{"compound": "LiCd", "space_group": "P4/mmm", "method": "rSCAN", "remark": "doubtful: the cell and its end members may not have kept one structure", "ΔE_mix vs. Fm-3m Li and Fm-3m Cd [meV/atom]": -262.1}